Simulation summary

1. gas-phase dissociative electron attachment e⁻ + ZrF4(NMe3) → ZrF3(NMe3)⁻ + F: ωB97M-V//ωB97X-D3(BJ) (remark: not checked against measurements) thermodynamic energy threshold E_thr at 0 K 6.49 eV